First-principles data

RuGe (Pm-3m, #221), platinum replacing ruthenium, 1 out of 16 by DFT-PBEsol (remark: doubtful) → net spin magnetisation per cell 0.219 μB, max. atomic spin moment m<sub>s</sub> 0.075 μB
TiPtSi<sub>2</sub> (Pmn2<sub>1</sub>, #31) by SevenNet-l3i5 (machine-learned potential) → mean atomic volume 15 Å³ per atom
(11-20) W<sub>2</sub>CSi surface (P-6m2, #187), slab thickness = 7.4 Å by DFT-PBE → DOS within ~0.2 eV of E<sub>F</sub> 0.482 states/eV per atom
Li<sub>3</sub>Pb (Fm-3m, #225), neutral hydrogen interstitial, 32-atom cell, Pb-rich growth conditions by DFT-PBEsol → E<sub>f</sub> 0.3 eV
In<sub>3</sub>Ga<sub>3</sub>As<sub>4</sub>PSb (Pm, #6) by DFT-PBE → mean bond length at the As site for 4-fold coordination 2.597 Å, mean bond length at the P site for 4-fold coordination 2.537 Å
carbon, phosphorus on a lattice site in a sheet, 1 out of 32 by PBE+D3(BJ) → net spin magnetisation per cell 0.996 μB, max. atomic spin moment m<sub>s</sub> 0.052 μB
(11-20) ZnLa<sub>2</sub>P<sub>2</sub>Te surface (P-6m2, #187), slab thickness = 4.6 Å by RPBE → EA 3.3 eV
MoVTe<sub>4</sub> (P-6m2, #187), neutral antisite vanadium on the tellurium sublattice (next to 3 Mo), 24-atom supercell, referenced to the pure elements by MACE-MPA-0 (machine-learned potential) (remark: doubtful: it includes the strain energy of another functional's geometry) → E<sub>f</sub> 2.5 eV
theta-Al2Cu (I4/mcm) by DFT-PBE (remark: doubtful: it includes the strain energy of another functional's geometry) → formation enthalpy -0.2 eV/atom [measured: formation enthalpy -40.2 kJ/mol, or -0.139 eV/atom (θ)]
vacancy-ordered double perovskite cesium hexachlorotellurate(IV), (111)-oriented surface, slab thickness = 6.2 Å by DFT-HSE06 → EA 3.0 eV
Sn<sub>2</sub>GeSe<sub>6</sub> (P-31m, #162) by HSE06@PBE → theoretical lowest direct band-gap energy E<sub>dir</sub> 1.001 eV
Ga<sub>3</sub>PAs<sub>2</sub> (P3m1, #156), neutral antisite phosphorus on the gallium sublattice (site 3 of 6), 36-atom supercell by DFT (LDA) → mean radial displacement of the defect's first coordination shell (positive outward) 0.062 Å, displacement d<sub>max</sub> of the most displaced host atom 0.142 Å